First-principles data

Task: estimate the DFT-r2SCAN result for Zr4Ir3Pt (space group Pm).
Answer: 4d orbital population per Zr atom (occupied states) 3.0, occupied Zr 4d band center relative to the Fermi level -2.84 eV, 5d orbital population per Ir atom (occupied states) 8.0, occupied Ir 5d band center relative to the Fermi level -3.04 eV, 5d orbital population per Pt atom (occupied states) 8.9 and occupied Pt 5d band center relative to the Fermi level -4.06 eV